Calculated properties

## VCl2·2H2O in C2/m
r²SCAN+U+rVV10 results
atomic volume: 12 A^3/atom

## nickel(II) telluride (NiTe) in R-3m
r²SCAN+rVV10 results
intensity reflection coefficient at 450 nm: 45 %
intensity reflection coefficient at 550 nm: 61 %
intensity reflection coefficient at 633 nm: 68 %
intensity reflection coefficient at 650 nm: 66 %

## Ag4SiO4 in P42/n
GW (G0W0 from r²SCAN) results
calculated band-gap energy: 2.0 eV

## EuZn2 in Imma
DFT (r2SCAN) results
5d orbital population per Eu atom (occupied states): 2.3
Eu 5d-band center vs. EF (occupied states): -2.22 eV
4f orbital population per Eu atom (occupied states): 6.8
Eu 4f-band center vs. EF (occupied states): -0.46 eV
3d orbital population per Zn atom (occupied states): 10
Zn 3d-band center vs. EF (occupied states): -7.33 eV